L21 Cu2ZrAl
functional: r²SCAN
net magnetic moment: 0.00 μB per atom

Ag3 Cu1 La20 S32 [I-4]
functional: r2SCANh
net magnetic moment: 0.00 μB per atom

Ga1 O6 Sb3 [Cmc2_1]
functional: r2SCAN+rVV10
net magnetic moment: 0.00 μB per atom

S1 Sb3 Zr5 [P6_3/mcm]
functional: GGA-PBEsol
net magnetic moment: 0.00 μB per atom

Ca1 Cd1 O6 Ti2 [R3]
functional: r²SCAN
net magnetic moment: 0.00 μB per atom

Ba3 Mo2 O7 [I4/mmm]
functional: HSE
net magnetic moment: 0.00 μB per atom

Ba24Pt3Ti20O69(CO3) [P3m1]
functional: r²SCAN
net magnetic moment: 0.00 μB per atom

Gd7 In1 Mo12 O48 [Cm]
functional: r²SCAN
remark: the magnetic order is undecided
net magnetic moment: 0.10 μB per atom

As1 Nd5 S4 [I4/mmm]
functional: r²SCAN
remark: 4f moments left out
net magnetic moment: 0.00 μB per atom

1T-TiTe2 [P-3m1]
functional: r2SCAN+rVV10
net magnetic moment: 0.00 μB per atom

HoVO4 [I41/a]
functional: r²SCAN
remark: 4f moments left out
net magnetic moment: 0.00 μB per atom

Mo16 Ni31 Os1 [Fmm2]
functional: r²SCAN
net magnetic moment: 0.00 μB per atom

N5 Na3 W2 [I4_1]
functional: r²SCAN
net magnetic moment: 0.00 μB per atom

Y4Mo4O11 [Pbam]
functional: r²SCAN
net magnetic moment: 0.00 μB per atom

Hf5 Sn4 [P6_3/mcm]
functional: r²SCAN
net magnetic moment: 0.00 μB per atom

Ni7ZnP2 [I4/mmm]
functional: r²SCAN
net magnetic moment: 0.00 μB per atom

Si1 Ti8 [I4/mmm]
functional: r²SCAN
net magnetic moment: 0.00 μB per atom

Au2 La4 O1 [Cmce]
functional: r²SCAN
net magnetic moment: 0.00 μB per atom

ordered Mg0.2Zn0.8O [P3m1]
functional: r²SCAN
net magnetic moment: 0.00 μB per atom

Cl5 Cs2 Mn1 [P4/mmm]
functional: r2SCAN+U+rVV10
net magnetic moment: 0.00 μB per atom

Ca3ScCrO6 [R-3c]
functional: r²SCAN
net magnetic moment: 0.00 μB per atom

LiCaIr4Ge4 [P4/mmm]
functional: r²SCAN
net magnetic moment: 0.00 μB per atom

As3 Pd3 Sr2 [Immm]
functional: r²SCAN
net magnetic moment: 0.00 μB per atom

ramsdellite TiO2 [Pnma]
functional: r2SCAN+rVV10
net magnetic moment: 0.00 μB per atom